With LAK on r²SCAN geometries, we obtain for a Ga atom (neighbours O at 1.83, 1.85, 1.87 and 1.94 Å; nearest metal Zn at 2.78 Å; 4.77 Å from the defect) at an O vacancy (charge +1; the missing O was bonded to 1 Ga and 2 Zn; nearest metals Zn at 1.6 Å, Ga at 2.0 Å, Zn at 2.2 Å, Ga at 3.2 Å and In at 3.6 Å) in amorphous In-Ga-Zn oxide (In:Ga:Zn = 1:4:1) (remark: a learned potential made the glass; this form is never the stable one in HSE06) a site-projected s spin magnetisation (PAW sphere) of 0.002 electrons, a np↑ − np↓ within the atomic PAW sphere of 0.003 electrons and a d-orbital spin population in the atom's PAW sphere of 0.001 electrons.
Calculations on an O atom (bonded to 2 Ga and 2 Zn; 2.96 Å from the defect) at an O vacancy holding one H (charge +1; as H on metal; the missing O was bonded to 2 Ga and 2 Zn; nearest metals Ga at 1.7 Å, Zn at 2.5 Å, Zn at 2.7 Å, Zn at 3.4 Å and Ga at 3.6 Å) in a-Ga-Zn-O (cation ratio Ga:Zn = 1:2) with HSE06 on r²SCAN geometries (remark: such values missed their lab check; a learned potential made the glass; includes a lasting rearrangement of the glass) yield a ¹⁷O NMR quadrupolar coupling parameter C_Q of -3.10 MHz.